According to TPSS, Bi2SbTe3 (space group P3m1) (remark: doubtful: it includes the strain energy of another functional's geometry) has an enthalpy of formation of -0.2 eV per atom.
According to PBEsol, Pb₂SnTiO₆ (space group No. 160) has an enthalpy of formation of -1.9 eV per atom.
According to r2SCAN+rVV10, MnFe₂NiGe₂ (space group No. 156) (remark: doubtful: it includes the strain energy of another functional's geometry) has an enthalpy of formation of -0.1 eV per atom.
At the MACE-MPA-0 (machine-learned potential) level, Y₂PbSnO₆ (space group No. 148) shows an enthalpy of formation of -2.5 eV per atom.
According to PBE, B₁₂PbSn (space group No. 123) has an enthalpy of formation of 0.1 eV per atom.
At the LDA level, tantala (Ta₂O₅) (space group No. 139) (remark: doubtful: it includes the strain energy of another functional's geometry) shows an enthalpy of formation of -3.0 eV per atom. In experiments on Ta2O5 (phase not stated), the formation enthalpy is -2060 kJ/mol, or -3.05 eV/atom.
According to LDA, AlB₃N₃As (space group No. 156) has an enthalpy of formation of -1.0 eV per atom.
According to PBEsol, CdBe₃Se₂Te₂ (space group No. 6) has an enthalpy of formation of -0.5 eV per atom.
At the PBEsol level, Pb₃ZrTi₂O₉ (space group No. 123) (remark: doubtful: it includes the strain energy of another functional's geometry) shows an enthalpy of formation of -2.4 eV per atom.
At the PBE+U level, NaV₄Mn₃O₁₂ (space group No. 2) shows an enthalpy of formation of -2.3 eV per atom.
At the PBEsol level, tungsten diboride (WB₂) (space group No. 166) shows an enthalpy of formation of -0.4 eV per atom.
According to AM05+SOC, SnSi4Ge5 (space group I-4) (remark: doubtful: it includes the strain energy of another functional's geometry) has an enthalpy of formation of 0.0 eV per atom.
According to r²SCAN, chromium antimonide (CrSb) (space group No. 194) (started as wurtzite) (remark: doubtful: it includes the strain energy of another functional's geometry) has an enthalpy of formation of 0.2 eV per atom.
According to r²SCAN, Cr₂CN (space group No. 166) (spins ferromagnetic) (remark: doubtful) has an enthalpy of formation of -0.3 eV per atom.
At the rev-vdW-DF2 level, SnPO3 (space group C2/m) shows an enthalpy of formation of -1.7 eV per atom.
According to PET-OMAD-S (machine-learned potential), Cd4SSe2Te (space group P3m1) has an enthalpy of formation of -0.5 eV per atom.
At the optB88-vdW level, ordered Mo₀.₅W₀.₅Se₂ (space group No. 187) (remark: doubtful: it includes the strain energy of another functional's geometry) shows an enthalpy of formation of -0.6 eV per atom.
At the PBEsol level, ordered Ta₀.₅Nb₀.₅Ga₃ (space group No. 123) shows an enthalpy of formation of -0.3 eV per atom.
At the PBE level, a two-dimensional crystal of ordered AsSbS₀.₅Te₂.₅ shows an enthalpy of formation of 0.0 eV per atom.
According to PBEsol, FeCoSi2 (space group P21) has an enthalpy of formation of -0.7 eV per atom.
At the r²SCAN level, TaWCo₆ (space group No. 187) (remark: doubtful: it includes the strain energy of another functional's geometry) shows an enthalpy of formation of 0.0 eV per atom.
According to PBEsol, ordered Hf₀.₂₅Ti₀.₇₅O₂ (space group No. 47) has an enthalpy of formation of -3.2 eV per atom.
According to PBEsol, HfIr₂ (space group No. 227) has an enthalpy of formation of -0.7 eV per atom.
According to PBE, SnSiGe (space group Cm) has an enthalpy of formation of 0.1 eV per atom.